- VMn2Al (space group #225): DFT (r2SCAN) (remark: doubtful; without LO-TO splitting) highest optical phonon frequency at Γ 332 cm-1
- SnCd3S2Se2 (space group R3m): hybrid DFT (HSE06) ΔH_f -0.56 eV/atom
- wurtzite CdS (space group P63mc), +1.5% uniaxial strain along [1-100], other dimensions held: PET-OMat-S (machine-learned potential) E_strain 1.413 meV/atom, applied uniaxial stress (σ > 0 for tension) 1.145 GPa
- zinc blende MgSe: hybrid DFT (HSE06) calculated bandgap energy 3.63 eV; vs expt.: band gap 4.0 eV (zincblende)
- 4H-SnS2 (space group P63mc), +2% biaxial strain in the (0001) plane: r2SCAN+D3(BJ) atomic volume 23.5 A^3/atom
- Nb2W3Mo4 (space group #164), +0.5% biaxial strain in the (0001) plane: HISS calculated bandgap energy 0.00 eV
- LaGaOS2 (space group #29): DFT (PBEsol) m_e* 1.45 m_0
- B2Ga4As3Sb3 (space group #156): DFT (r2SCAN) ΔH_f 0.11 eV/atom